{"compound": "BeHgS₂ (100) surface", "space_group": "Pmn2₁, no. 31", "system": "film thickness 3.7 Å", "method": "DFT-r2SCAN", "calculated E_gap [eV]": 2.80}
{"compound": "In₂Ga₃As₃Sb₂ (100) surface", "space_group": "Imm2, no. 44", "system": "film thickness 4.2 Å", "method": "DFT-HSE06", "calculated E_gap [eV]": 1.89}
{"compound": "Ge3Si", "space_group": "P21/m", "system": "(001) surface, 13.0 Å film, hydrogen-capped", "method": "HSEsol", "calculated E_gap [eV]": 1.12}
{"compound": "ZrNb₂N", "space_group": "P4/nmm, no. 129", "method": "DFT (LDA)", "calculated E_gap [eV]": 0.00}